Simulation summary

| Crystal | Space group | Theory | Remark | Result | expt. |
|---|---|---|---|---|---|
| monoclinic Sc₉Ti₁₃N₂₆ | No. 12 | r2SCAN | - | volume 10.9 Å3/atom | - |
| monoclinic Cu₁₆Fe₆O₁₇ | No. 5 | HSE06 | - | computed energy gap 2.09 eV | - |
| monoclinic YCu₅O₄ | No. 15 | r²SCAN+rVV10 | - | calculated density 6.03 g/cc; formation energy with respect to competing phases 48 meV/atom; cohesive energy (E_coh) 4.97 eV per atom | - |
| monoclinic Rb₂CuVO₄ | No. 15 | r2SCAN | - | computed E_g^dir 2.84 eV | - |
| monoclinic Li₂Ni₂Mo₃O₁₂ | No. 15 | a test of r²SCAN+U's magnetic order (no splitting calculated) | not an altermagnet | average altermagnetic spin splitting (HSE06) 0.000 eV | - |
| rhombohedral Mg₄HgO₅ | No. 166 | r2SCAN | - | E_f -2.44 eV per atom | - |
| Co3Ni4 | I4/mmm | r2SCAN | - | maximum local magnetic moment 2.00 Bohr magnetons; saturation magnetisation μ_0M_s 1.33 T; magnitude of the spin polarization at the Fermi level 61 %; energy gain of the FM state over the most stable alternative spin configuration 24 meV per magnetic atom | - |
| orthorhombic Ca₅Ge₂S | No. 63 | r2SCAN | - | net magnetic moment μ 0.00 μB/atom | - |
| half-Heusler ScPtSb | - | r2SCAN | - | E_f -1.31 eV per atom | - |
| orthorhombic AgBSe₂ | No. 33 | r²SCAN+rVV10 | - | volume 19.1 Å3/atom | - |
| BiUO4 | R-3m | HSE06 | - | modulus of elasticity (HSE06) 135 GPa; elastic shear modulus μ at the HSE06 level 49 GPa; B (HSE06) 193 GPa; acoustic impedance 52.1 MRayl | - |
| tetragonal AlPO₄ | No. 84 | r2SCAN | - | calculated density 2.13 g/cc; formation energy with respect to competing phases 314 meV/atom; cohesive energy (E_coh) 5.60 eV per atom | AlPO4 (berlinite (trigonal), P3121): density = 2.62 g/cm³ (from lattice parameters) |